Simulation summary

Compound, Symmetry, Method, Remark, Energy relative to the composition-weighted average of Au₃Mg₄ and Au₃Cu₄ in their I4/mmm forms [meV atom⁻¹]
Au₆Mg₅Cu₃, #38, r2SCAN, doubtful: the cell and its end members may not have kept one structure, -4.556